Computed values

AgHg$_2$BSe$_4$ (space group I$\bar{4}$, No. 82), +0.8% biaxial strain in the (001) plane by r2SCAN (remark: doubtful: the gap is so narrow that the bands may be crossed or inverted) => calculated band gap 0.07 eV
beryllium acetylide (space group P4$_2$/mnm, No. 136) by HSE06 => calculated band gap 2.63 eV
barium lanthanum ruthenium oxide Ba2LaRuO6 (space group R-3), +1.5% biaxial strain in the (0001) plane by evGW0@r²SCAN (remark: not the ground state) => calculated band gap 2.11 eV
KMg$_2$GaO$_4$ (space group I$\bar{4}$2m, No. 121) by r²SCAN50+SOC => calculated band gap 7.77 eV
Sc$_2$AgSn (space group Fm$\bar{3}$m, No. 225) by SCAN => calculated band gap 0.00 eV
ordered SrZn$_{0.5}$Cd$_{1.5}$AlSi (space group C2, No. 5) by r²SCAN+SOC => calculated band gap 0.00 eV
zinc telluride (space group P6$_3$/mmc, No. 194) by TM => calculated band gap 0.00 eV [experiment: ZnTe (cubic, F-43m): band gap 2.26 eV (300 K)]
MgV$_2$O$_5$ (space group Cmcm, No. 63) by HISS => calculated band gap 4.84 eV
ordered Al$_2$STe$_{0.5}$Se$_{1.5}$ (space group P1, No. 1) by MS2 => calculated band gap 2.73 eV
TiSnPtSe$_6$ (space group Cm, No. 8) by DD-RSH-CAM => calculated band gap 1.00 eV
HgMg4STe4 (space group R3m) by HSEsol => calculated band gap 1.38 eV
ScHf3Nb2 (space group P-62m) by HSE06 => calculated band gap 0.00 eV
Na$_3$AlGa$_2$O$_6$ (space group C2/m, No. 12) by PBEsol+D3(BJ) => calculated band gap 3.65 eV
NaBeAs (space group P63/mmc) by HSE06 => calculated band gap 2.01 eV
SrSnSeO6 (space group P312), on the lattice of SrSnTeO6 by vdW-DF2 => calculated band gap 1.02 eV
Y$_2$Ru$_2$Zn (space group Immm, No. 71), +3.6% shear strain between [010] and [100] by PBEsol => calculated band gap 0.00 eV